DFT results

| Formula | Space group | Theory | Total magnetic moment per atom [Bohr magnetons per atom] |
|---|---|---|---|
| CoCrF$_{5}$ | C2/c | r²SCAN+U | 0.00 |
| Mg$_{3}$B$_{2}$N$_{4}$ | P$\bar{3}$m1 | r2SCAN | 0.00 |
| BaLuScO$_{4}$ | C2/m | r2SCAN | 0.00 |
| MoRe$_{4}$Ni$_{3}$ | Amm2 | r2SCAN | 0.00 |
| Re$_{3}$SbTe$_{3}$ | P$\bar{1}$ | r²SCAN+rVV10 | 0.00 |
| CrVO$_{3}$(OH) | Pm | r2SCAN | 0.57 |
| Tl$_{2}$FeAlO$_{4}$ | I$\bar{4}$ | r²SCAN+U | 0.00 |
| Li$_{2}$PdF$_{6}$ | Pnnm | r²SCAN+rVV10 | 0.00 |
| BaCdV$_{2}$O$_{6}$ | Fm$\bar{3}$m | r2SCAN | 0.20 |
| Mn$_{4}$FeAl$_{3}$ | I4/mmm | r2SCAN | 1.71 |
| CrTi$_{2}$O$_{5}$ | Cmcm | PBE | 0.50 |
| Cs$_{2}$NaLuCl$_{6}$ | P$\bar{3}$m1 | PBE | 0.00 |
| BiTeI (bismuth telluride iodide) | P3m1 | r²SCAN+D4 | 0.00 |
| Ba(OH)Br·2H$_{2}$O | P4/nmm | r²SCAN+rVV10 | 0.00 |
| orthorhombic lithium titanyl phosphate | - | r2SCAN | 0.00 |
| TlSbO$_{3}$ | Pbcm | r²SCAN+rVV10 | 0.00 |